Relaxed structures from a DFT study of La on Hf's site next to N on O's site in HfSiO4 (I41/amd)

They can include metastable forms and reference structures, such as a clean host or a free molecule. Learned potentials proposed many of the starting structures, and made any amorphous part.

A periodic cell (Hf29LaNO119Si30, charge -2), relaxed in DD-r2SCAN (26.9% exact exchange):
180
Lattice="9.8282 3.2761 8.9057 3.2761 -9.8282 -8.9057 -3.2761 9.8282 -8.9057" pbc="T T T"
O -0.009 1.185 -15.917
O 1.199 -3.276 -14.423
O 1.199 -0.01 -13.786
Hf 3.269 0.008 -13.369
Si 0.001 3.254 -13.348
O 3.272 -2.058 -13.001
O 3.296 2.087 -12.931
O 0.009 2.053 -12.271
O -0.008 4.458 -12.277
Si 3.274 -3.272 -11.934
Si 3.286 3.307 -11.874
O 2.066 0.05 -11.499
O 4.481 0.04 -11.495
O -2.073 6.546 -11.429
O 1.982 -3.27 -10.994
O 4.567 -3.271 -10.994
O 2.068 3.351 -10.826
O 4.505 3.358 -10.827
Si 3.276 -6.662 -10.394
Si 3.274 0.144 -10.427
Hf 0.024 3.271 -10.394
Hf 6.549 3.276 -10.392
O 6.558 -1.199 -9.99
O 0.009 1.206 -9.969
O 6.541 1.209 -9.978
O -0.005 5.341 -9.965
O 3.283 1.397 -9.453
O 3.269 -7.902 -9.38
O 3.285 -5.545 -9.27
O 3.265 -0.983 -9.326
O 3.292 5.376 -9.302
La 3.275 -3.242 -8.859
Si 6.548 0 -8.91
Hf 3.286 3.316 -8.885
Si -0.002 6.553 -8.905
O 5.568 -3.303 -8.551
O 1.22 3.29 -8.49
O 5.354 3.296 -8.49
O 7.756 3.26 -8.486
O 7.768 -0.014 -7.856
O 5.356 -6.563 -7.82
O 1.182 0.027 -7.819
O 5.365 0.031 -7.824
O -1.21 6.552 -7.838
O 1.207 6.554 -7.839
Hf 3.278 -6.562 -7.402
Si 6.67 -3.274 -7.412
Hf 3.273 -0.078 -7.392
Si 0.019 3.271 -7.42
Si 6.553 3.277 -7.419
Hf 3.279 6.567 -7.416
O 9.814 2.047 -6.991
O 3.28 2.099 -7.024
O 3.283 4.514 -6.975
O 3.273 -4.61 -6.785
N 3.278 -1.96 -6.832
O 0.009 4.484 -6.368
O 6.54 4.483 -6.353
O -0.01 8.623 -6.373
O 6.589 -4.48 -6.344
O 6.593 -2.07 -6.339
O -0.007 2.072 -6.345
O 6.57 2.074 -6.349
Hf 6.55 -6.542 -5.929
Si 3.276 -3.27 -5.871
Hf 0.015 -0.006 -5.936
Hf 6.531 0.002 -5.942
Si 3.281 3.274 -5.94
Si 9.817 3.266 -5.938
Hf -0.002 6.553 -5.948
Hf 6.557 6.551 -5.935
O 4.498 -6.621 -5.488
O 8.611 -0.012 -5.541
O 2.034 0.11 -5.46
O 4.514 0.114 -5.458
O 8.605 6.477 -5.486
O 2.072 6.557 -5.517
O 4.489 6.563 -5.536
O 8.634 -3.293 -4.876
O 2.074 3.278 -4.867
O 4.486 3.261 -4.865
O 8.613 3.288 -4.869
O 2.057 9.826 -4.868
O 2.059 -3.335 -4.78
O 4.491 -3.334 -4.778
Si 9.808 -0.003 -4.461
Hf 0.007 3.27 -4.453
Hf 6.549 3.272 -4.452
Si 3.288 6.553 -4.459
Hf 6.541 -3.271 -4.447
Si 3.273 0.017 -4.446
O 6.557 -5.332 -4.051
O 0 5.337 -4.09
O 6.542 -1.203 -4.032
O -0.035 1.199 -4.018
O 6.58 1.217 -4.027
O 6.537 5.335 -4.032
O 6.555 7.749 -4.031
O 9.851 -5.344 -3.389
O 3.275 -1.206 -3.389
O 9.774 -1.22 -3.409
O 9.768 1.216 -3.413
O 3.329 5.334 -3.411
O 3.328 7.771 -3.409
O 3.265 1.207 -3.346
Hf 3.275 -3.288 -2.96
Hf 9.832 -3.277 -2.974
Si 6.543 0.005 -2.97
Hf 3.276 3.272 -2.969
Hf 9.827 3.27 -2.971
Si 6.561 6.542 -2.968
Hf 3.27 9.827 -2.978
O 7.761 -3.276 -2.552
O 11.899 -3.3 -2.558
O 1.206 3.238 -2.562
O 5.345 3.265 -2.552
O 5.341 9.821 -2.552
O 5.348 -3.269 -2.521
O 7.757 3.285 -2.549
O 1.2 -0.052 -1.911
O 5.325 0.008 -1.913
O 7.739 -0.001 -1.895
O 5.363 6.546 -1.895
O 7.778 6.537 -1.911
Si 6.561 -3.26 -1.476
Hf 3.254 -0.001 -1.493
Hf 9.808 -0.006 -1.501
Si 6.55 3.275 -1.485
Hf 3.293 6.55 -1.502
Si 6.542 9.807 -1.478
O 9.847 -4.488 -1.064
O 3.274 -2.066 -1.06
O 9.806 -2.083 -1.087
O 3.262 2.064 -1.05
O 9.819 2.074 -1.081
O 3.297 4.47 -1.086
O 6.547 -2.051 -0.414
O 6.532 2.071 -0.419
O 6.562 4.479 -0.417
O 6.561 8.601 -0.414
O 6.537 11.004 -0.404
Si 9.832 -3.275 -0.002
Hf 6.499 0.008 -0.006
Si 3.275 3.28 0.004
Si 9.827 3.272 0.002
Hf 6.605 6.541 -0.004
Hf 6.54 13.055 0.006
O 2.047 -0.009 0.418
O 4.451 0.011 0.408
O 10.811 -0.045 0.356
O 8.65 6.539 0.411
O 8.471 0.013 0.476
O 4.634 6.558 0.476
O 8.62 -3.265 1.06
O 11.026 -3.29 1.082
O 4.487 3.291 1.067
O 8.607 3.26 1.056
Si 3.253 0.007 1.481
Si 9.709 -0.005 1.495
Hf 6.554 3.275 1.488
Hf 6.545 9.808 1.49
O 6.504 -1.205 1.911
O 6.494 1.219 1.912
O 6.608 5.332 1.915
O 6.607 7.756 1.916
O 9.782 -1.211 2.568
O 3.272 1.211 2.553
O 9.793 1.2 2.563
Si 6.533 0.007 2.969
Si 6.574 6.544 2.974
O 5.347 3.29 3.387
O 7.762 3.262 3.383
O 7.747 0.014 4.028
O 7.771 6.557 4.049
Hf 9.838 -0.008 4.46
Si 6.557 3.277 4.45
O 9.829 2.055 4.861
O 6.541 2.069 5.515
Si 9.817 3.252 5.935
O 8.606 3.214 6.996

A periodic cell (Hf29LaNO119Si30, net moment 2 μB), relaxed in r2SCAN:
180
Lattice="9.8719 3.2906 8.956 3.2906 -9.8719 -8.956 -3.2906 9.8719 -8.956" pbc="T T T"
O -0.006 1.171 -16.002
O 1.211 -3.3 -14.506
O 1.205 -0.019 -13.848
Hf 3.279 0.005 -13.44
Si 0.002 3.264 -13.425
O 3.287 -2.066 -13.072
O 3.3 2.088 -13.009
O 0.002 4.494 -12.36
O 0.009 2.062 -12.339
Si 3.29 -3.295 -12.018
Si 3.298 3.313 -11.945
O 2.07 0.04 -11.53
O 4.497 0.035 -11.526
O -2.081 6.568 -11.499
O 1.999 -3.297 -11.048
O 4.58 -3.297 -11.048
O 2.08 3.343 -10.875
O 4.514 3.344 -10.874
Si 3.298 -6.715 -10.462
Si 3.283 0.117 -10.458
Hf 6.583 3.292 -10.451
Hf 0.018 3.278 -10.449
O 6.589 -1.207 -10.044
O 0.006 1.212 -10.022
O 6.569 1.218 -10.028
O 0.005 5.364 -10.021
O 3.29 -7.94 -9.407
O 3.29 1.359 -9.41
O 3.307 5.415 -9.368
O 3.3 -5.579 -9.336
O 3.281 -1.007 -9.313
La 3.289 -3.31 -8.995
Si 6.579 -0.002 -8.959
Hf 3.302 3.383 -8.963
Si 0.002 6.579 -8.944
O 5.551 -3.255 -8.561
O 1.239 3.299 -8.54
O 5.366 3.309 -8.538
O 7.791 3.271 -8.539
O 5.371 -6.602 -7.87
O 1.208 0.012 -7.874
O 5.367 0.017 -7.875
O 7.793 -0.019 -7.883
O -1.217 6.574 -7.879
O 1.22 6.585 -7.878
Hf 3.292 -6.66 -7.464
Si 6.702 -3.29 -7.451
Hf 3.287 0.165 -7.508
Si 0.026 3.282 -7.466
Si 6.579 3.289 -7.464
Hf 3.297 6.624 -7.456
O 9.862 2.039 -7.034
O 3.296 2.151 -7.045
O 3.3 4.56 -7.037
O 3.289 -4.609 -6.896
N 3.29 -1.938 -6.734
O 6.618 -4.505 -6.379
O 6.62 -2.08 -6.367
O 0.019 2.068 -6.388
O 6.577 2.072 -6.391
O 0.011 4.499 -6.404
O 6.576 4.501 -6.387
O -0.011 8.658 -6.403
Hf 6.581 -6.58 -5.968
Hf 6.593 0 -5.972
Si 9.864 3.257 -5.964
Si 3.299 3.354 -5.96
Hf 0.002 6.579 -5.984
Hf 6.583 6.575 -5.969
Si 3.29 -3.455 -5.819
O 2.075 0.002 -5.564
O 4.5 0.007 -5.562
O 8.654 -0.017 -5.565
O 4.511 6.598 -5.565
O 4.513 -6.632 -5.538
O 8.652 6.527 -5.535
O 2.081 6.59 -5.547
O 8.68 -3.31 -4.9
O 2.083 3.317 -4.895
O 4.513 3.301 -4.894
O 8.648 3.284 -4.895
O 2.056 9.875 -4.881
O 2.049 -3.348 -4.82
O 4.531 -3.346 -4.821
Hf 6.619 -3.289 -4.466
Si 3.287 -0.012 -4.477
Si 9.864 -0.011 -4.481
Hf 0.009 3.28 -4.486
Hf 6.582 3.29 -4.478
Si 3.303 6.588 -4.48
O 6.585 -5.354 -4.07
O 6.567 -1.213 -4.061
O 0.003 1.188 -4.064
O 6.57 1.213 -4.072
O 0.002 5.349 -4.118
O 6.577 5.358 -4.061
O 6.586 7.786 -4.057
O 9.881 -5.368 -3.402
O 3.288 -1.233 -3.411
O 9.826 -1.232 -3.418
O 3.281 1.209 -3.411
O 9.821 1.215 -3.421
O 3.343 5.36 -3.42
O 3.337 7.808 -3.414
Hf 9.889 -3.294 -2.985
Si 6.563 0.004 -2.99
Hf 3.294 3.295 -2.987
Hf 9.865 3.278 -2.984
Si 6.593 6.57 -2.986
Hf 3.276 9.873 -2.984
Hf 3.29 -3.301 -2.922
O 7.805 -3.276 -2.57
O 11.958 -3.342 -2.58
O 1.219 3.233 -2.584
O 5.364 3.281 -2.569
O 7.791 3.291 -2.571
O 5.359 9.86 -2.569
O 5.372 -3.273 -2.546
O 1.214 -0.054 -1.922
O 5.34 0.007 -1.924
O 7.772 0.008 -1.913
O 5.387 6.572 -1.907
O 7.817 6.571 -1.92
Si 6.593 -3.251 -1.491
Hf 3.27 0.003 -1.494
Hf 9.839 -0.003 -1.507
Si 6.579 3.289 -1.496
Hf 3.321 6.585 -1.506
Si 6.57 9.841 -1.487
O 9.885 -4.506 -1.073
O 3.289 -2.078 -1.065
O 9.876 -2.08 -1.082
O 3.279 2.074 -1.077
O 9.856 2.078 -1.088
O 3.29 4.502 -1.084
O 6.578 -2.044 -0.415
O 6.565 2.08 -0.419
O 6.596 4.499 -0.42
O 6.585 8.631 -0.413
O 6.562 11.046 -0.407
Si 9.879 -3.289 0.001
Hf 6.527 0.018 -0.005
Si 3.286 3.291 -0.001
Si 9.867 3.282 0
Hf 6.634 6.565 -0.005
Hf 6.569 13.093 0.005
O 2.055 -0.012 0.415
O 4.471 0.014 0.408
O 10.899 0.021 0.394
O 8.692 6.564 0.41
O 8.526 -0.001 0.454
O 4.634 6.57 0.454
O 8.659 -3.275 1.069
O 11.084 -3.309 1.089
O 4.504 3.3 1.07
O 8.654 3.27 1.078
Si 3.266 0.003 1.492
Si 9.748 -0.004 1.506
Hf 6.574 3.291 1.492
Hf 6.581 9.841 1.499
O 6.53 -1.2 1.923
O 6.529 1.231 1.922
O 6.635 5.35 1.92
O 6.627 7.784 1.921
O 9.826 -1.218 2.583
O 3.279 1.214 2.573
O 9.838 1.206 2.585
Si 6.548 0.016 2.991
Hf 9.853 3.279 2.988
Si 6.612 6.567 2.988
O 5.363 3.301 3.403
O 7.792 3.277 3.407
O 7.772 0.016 4.058
O 7.815 6.574 4.07
Hf 9.834 -0.016 4.492
Si 6.575 3.289 4.48
O 9.876 2.054 4.886
O 6.565 2.076 5.555
Si 9.868 3.26 5.967
O 8.649 3.239 7.033

A periodic cell (Hf29LaNO119Si30, charge -1, net moment 1 μB), relaxed in r2SCAN:
180
Lattice="9.8719 3.2906 8.956 3.2906 -9.8719 -8.956 -3.2906 9.8719 -8.956" pbc="T T T"
O -0.007 1.184 -16.004
O 1.208 -3.294 -14.506
O 1.206 -0.013 -13.855
Hf 3.281 0.007 -13.442
Si 0.001 3.268 -13.425
O 3.286 -2.064 -13.07
O 3.304 2.092 -13.011
O 0.01 2.062 -12.339
O 0.005 4.487 -12.35
Si 3.289 -3.29 -12.005
Si 3.298 3.315 -11.943
O 4.499 0.041 -11.536
O 2.071 0.053 -11.547
O -2.082 6.572 -11.496
O 1.997 -3.291 -11.043
O 4.585 -3.291 -11.047
O 2.081 3.342 -10.875
O 4.518 3.348 -10.877
Si 3.294 -6.7 -10.456
Si 3.281 0.13 -10.468
Hf 0.022 3.283 -10.451
Hf 6.581 3.291 -10.451
O 6.588 -1.207 -10.045
O 0.008 1.214 -10.022
O 6.576 1.218 -10.036
O 0.001 5.364 -10.023
O 3.282 -7.935 -9.416
O 3.29 1.365 -9.428
O 3.304 5.404 -9.364
O 3.301 -5.568 -9.328
O 3.262 -1.004 -9.345
Si 6.581 0.002 -8.962
Si 0 6.582 -8.952
La 3.311 -3.282 -8.945
Hf 3.302 3.355 -8.949
O 5.588 -3.307 -8.595
O 1.235 3.3 -8.536
O 5.371 3.31 -8.54
O 7.791 3.273 -8.535
O 5.373 -6.593 -7.867
O 1.2 0.013 -7.867
O 5.378 0.04 -7.877
O 7.799 -0.017 -7.889
O -1.217 6.58 -7.881
O 1.216 6.586 -7.881
Hf 3.288 -6.622 -7.453
Si 6.706 -3.291 -7.454
Hf 3.285 0.065 -7.479
Si 0.023 3.286 -7.463
Si 6.579 3.29 -7.461
Hf 3.294 6.61 -7.458
O 3.303 2.125 -7.05
O 9.86 2.048 -7.033
O 3.297 4.544 -7.029
O 3.251 -4.619 -6.86
N 3.372 -1.958 -6.829
O 6.616 -4.502 -6.376
O 6.623 -2.078 -6.376
O -0.001 2.076 -6.383
O 6.585 2.076 -6.386
O 0.01 4.505 -6.402
O 6.57 4.502 -6.386
O -0.01 8.66 -6.403
Hf 6.579 -6.575 -5.967
Hf 6.576 -0.001 -5.977
Si 3.296 3.321 -5.965
Si 9.862 3.271 -5.968
Hf -0.001 6.582 -5.982
Hf 6.584 6.578 -5.968
Si 3.284 -3.353 -5.873
O 8.649 -0.013 -5.568
O 4.509 6.593 -5.569
O 4.514 -6.634 -5.533
O 4.499 0.016 -5.546
O 2.043 0.109 -5.522
O 8.643 6.511 -5.523
O 2.079 6.588 -5.549
O 8.673 -3.308 -4.902
O 2.081 3.305 -4.893
O 4.51 3.29 -4.892
O 8.648 3.292 -4.895
O 2.06 9.873 -4.886
O 2.058 -3.361 -4.808
O 4.516 -3.327 -4.82
Hf 6.593 -3.286 -4.471
Si 3.272 0.006 -4.479
Si 9.857 -0.006 -4.483
Hf 0.006 3.283 -4.48
Hf 6.579 3.288 -4.477
Si 3.302 6.585 -4.483
O 6.582 -5.353 -4.07
O 6.57 -1.212 -4.062
O 6.576 1.214 -4.067
O 0 5.356 -4.114
O 6.57 5.356 -4.058
O 6.582 7.785 -4.057
O -0.032 1.203 -4.048
O 9.885 -5.366 -3.403
O 3.27 -1.22 -3.413
O 9.823 -1.228 -3.421
O 3.3 1.212 -3.388
O 9.82 1.22 -3.425
O 3.343 5.358 -3.425
O 3.34 7.808 -3.421
Hf 3.285 -3.301 -2.956
Hf 9.881 -3.291 -2.987
Si 6.568 0.003 -2.989
Hf 3.293 3.29 -2.985
Hf 9.867 3.283 -2.986
Si 6.593 6.57 -2.986
Hf 3.282 9.873 -2.99
O 7.799 -3.283 -2.571
O 11.952 -3.322 -2.574
O 1.216 3.242 -2.58
O 5.367 3.28 -2.568
O 7.792 3.293 -2.569
O 5.361 9.863 -2.569
O 5.369 -3.277 -2.547
O 1.21 -0.044 -1.921
O 5.345 0 -1.922
O 7.776 0.007 -1.911
O 5.389 6.574 -1.905
O 7.818 6.569 -1.922
Si 6.589 -3.264 -1.49
Hf 3.271 0 -1.5
Hf 9.852 -0.002 -1.504
Si 6.58 3.289 -1.494
Hf 3.319 6.579 -1.511
Si 6.569 9.847 -1.486
O 9.886 -4.507 -1.073
O 3.288 -2.076 -1.07
O 9.863 -2.082 -1.085
O 3.277 2.07 -1.067
O 9.859 2.081 -1.09
O 3.307 4.493 -1.093
O 6.577 -2.053 -0.416
O 6.562 2.078 -0.419
O 6.597 4.5 -0.418
O 6.588 8.635 -0.413
O 6.564 11.053 -0.405
Si 9.875 -3.29 0
Hf 6.53 0.012 -0.006
Si 3.288 3.292 0.001
Si 9.868 3.284 0.002
Hf 6.638 6.568 -0.005
Hf 6.569 13.106 0.007
O 2.056 -0.012 0.417
O 4.473 0.011 0.408
O 10.891 0.001 0.381
O 8.691 6.57 0.409
O 8.521 0.007 0.463
O 4.655 6.579 0.47
O 8.655 -3.279 1.068
O 11.078 -3.31 1.09
O 4.506 3.304 1.073
O 8.65 3.271 1.073
Si 3.268 0.005 1.49
Si 9.754 -0.003 1.505
Hf 6.58 3.291 1.495
Hf 6.578 9.847 1.499
O 6.533 -1.206 1.921
O 6.527 1.229 1.921
O 6.64 5.353 1.923
O 6.636 7.79 1.925
O 9.825 -1.218 2.582
O 3.283 1.217 2.57
O 9.845 1.207 2.585
Si 6.556 0.011 2.989
Hf 9.872 3.286 2.991
Si 6.608 6.571 2.99
O 5.364 3.304 3.404
O 7.794 3.277 3.404
O 7.779 0.016 4.056
O 7.809 6.583 4.075
Hf 9.863 -0.011 4.49
Si 6.58 3.292 4.478
O 9.878 2.061 4.888
O 6.566 2.077 5.551
Si 9.862 3.267 5.969
O 8.645 3.233 7.039

A periodic cell (Hf29LaNO119Si30, charge -2), relaxed in r2SCAN:
180
Lattice="9.8719 3.2906 8.956 3.2906 -9.8719 -8.956 -3.2906 9.8719 -8.956" pbc="T T T"
O -0.009 1.194 -16.009
O 1.207 -3.291 -14.507
O 1.207 -0.009 -13.862
Hf 3.284 0.008 -13.445
Si 0 3.269 -13.424
O 3.287 -2.065 -13.075
O 3.311 2.094 -13.006
O 0.009 2.061 -12.338
O -0.008 4.481 -12.345
Si 3.289 -3.287 -12.001
Si 3.301 3.322 -11.941
O 2.073 0.047 -11.565
O 4.503 0.037 -11.561
O -2.081 6.576 -11.497
O 1.989 -3.285 -11.054
O 4.589 -3.286 -11.054
O 2.074 3.368 -10.886
O 4.527 3.375 -10.887
Si 3.291 -6.692 -10.453
Si 3.288 0.145 -10.486
Hf 0.023 3.286 -10.452
Hf 6.578 3.29 -10.451
O 6.587 -1.207 -10.049
O 0.01 1.213 -10.026
O 6.568 1.217 -10.036
O -0.006 5.364 -10.023
O 3.297 1.408 -9.508
O 3.283 -7.941 -9.433
O 3.279 -0.989 -9.376
O 3.306 5.398 -9.353
O 3.299 -5.567 -9.32
Si 6.577 0 -8.96
Si -0.002 6.582 -8.955
La 3.29 -3.257 -8.91
Hf 3.301 3.33 -8.935
O 5.591 -3.316 -8.602
O 1.227 3.306 -8.54
O 5.376 3.312 -8.54
O 7.793 3.274 -8.536
O 5.377 -6.593 -7.862
O 1.19 0.027 -7.861
O 5.387 0.03 -7.866
O 7.804 -0.015 -7.898
O -1.218 6.582 -7.881
O 1.214 6.583 -7.882
Si 6.7 -3.288 -7.454
Si 0.019 3.286 -7.462
Si 6.582 3.291 -7.461
Hf 3.293 6.596 -7.458
Hf 3.292 -6.59 -7.444
Hf 3.288 -0.083 -7.434
O 3.294 2.105 -7.066
O 9.858 2.054 -7.032
O 3.298 4.536 -7.015
N 3.293 -1.97 -6.873
O 3.288 -4.633 -6.826
O 6.616 -4.502 -6.378
O 6.619 -2.077 -6.373
O -0.008 2.079 -6.379
O 6.6 2.081 -6.384
O 0.009 4.506 -6.402
O 6.568 4.505 -6.387
O -0.01 8.66 -6.407
Hf 6.579 -6.571 -5.962
Hf 0.015 -0.006 -5.97
Hf 6.56 0.002 -5.975
Si 3.295 3.287 -5.974
Si 9.86 3.282 -5.972
Hf -0.002 6.582 -5.981
Hf 6.586 6.579 -5.968
Si 3.29 -3.285 -5.905
O 8.647 -0.012 -5.574
O 4.51 6.592 -5.57
O 4.521 -6.651 -5.52
O 2.041 0.107 -5.493
O 4.537 0.111 -5.49
O 8.641 6.506 -5.518
O 2.078 6.586 -5.55
O 8.67 -3.308 -4.902
O 2.082 3.292 -4.893
O 4.508 3.274 -4.891
O 8.649 3.304 -4.895
O 2.064 9.869 -4.894
O 2.067 -3.349 -4.806
O 4.513 -3.348 -4.805
Hf 6.571 -3.285 -4.471
Si 3.288 0.016 -4.471
Si 9.852 -0.003 -4.487
Hf 0.007 3.285 -4.478
Hf 6.578 3.287 -4.477
Si 3.303 6.582 -4.485
O 6.586 -5.354 -4.077
O 6.573 -1.211 -4.056
O 6.61 1.224 -4.052
O 0 5.359 -4.114
O 6.564 5.356 -4.057
O 6.582 7.785 -4.055
O -0.035 1.206 -4.042
O 9.895 -5.365 -3.407
O 3.29 -1.214 -3.406
O 9.817 -1.227 -3.427
O 3.28 1.214 -3.364
O 9.812 1.224 -3.431
O 3.343 5.355 -3.429
O 3.343 7.808 -3.427
Hf 3.29 -3.302 -2.976
Hf 9.876 -3.291 -2.991
Si 6.573 0.005 -2.987
Hf 3.291 3.287 -2.986
Hf 9.871 3.285 -2.987
Si 6.589 6.571 -2.984
Hf 3.284 9.871 -2.995
O 7.798 -3.292 -2.569
O 11.95 -3.312 -2.574
O 1.213 3.254 -2.579
O 5.367 3.279 -2.568
O 7.794 3.3 -2.565
O 5.363 9.865 -2.569
O 5.37 -3.284 -2.538
O 1.208 -0.053 -1.921
O 5.347 0.008 -1.923
O 7.776 -0.001 -1.903
O 5.384 6.575 -1.904
O 7.814 6.566 -1.92
Si 6.59 -3.275 -1.484
Hf 3.269 -0.001 -1.501
Hf 9.853 -0.005 -1.51
Si 6.579 3.29 -1.493
Hf 3.306 6.579 -1.511
Si 6.571 9.851 -1.487
O 9.892 -4.509 -1.072
O 3.289 -2.073 -1.068
O 9.849 -2.09 -1.095
O 3.276 2.071 -1.059
O 9.863 2.081 -1.089
O 3.311 4.492 -1.094
O 6.576 -2.058 -0.415
O 6.561 2.078 -0.42
O 6.592 4.501 -0.418
O 6.591 8.637 -0.415
O 6.566 11.055 -0.405
Si 9.876 -3.29 -0.002
Hf 6.528 0.008 -0.006
Si 3.289 3.295 0.004
Si 9.871 3.286 0.002
Hf 6.634 6.57 -0.004
Hf 6.569 13.114 0.006
O 2.055 -0.01 0.419
O 4.473 0.011 0.409
O 10.861 -0.044 0.356
O 8.686 6.568 0.412
O 8.505 0.014 0.478
O 4.657 6.587 0.479
O 8.656 -3.278 1.067
O 11.077 -3.304 1.09
O 4.509 3.307 1.074
O 8.643 3.274 1.064
Si 3.268 0.007 1.49
Si 9.752 -0.005 1.504
Hf 6.583 3.29 1.496
Hf 6.574 9.852 1.498
O 6.532 -1.213 1.92
O 6.522 1.227 1.921
O 6.639 5.354 1.924
O 6.637 7.793 1.925
O 9.828 -1.218 2.585
O 3.288 1.218 2.57
O 9.84 1.208 2.58
Si 6.562 0.007 2.985
Si 6.604 6.573 2.99
O 5.369 3.305 3.404
O 7.799 3.276 3.4
O 7.784 0.014 4.052
O 7.808 6.586 4.074
Hf 9.882 -0.008 4.486
Si 6.587 3.291 4.475
O 9.873 2.062 4.887
O 6.57 2.076 5.548
Si 9.86 3.266 5.969
O 8.642 3.227 7.037
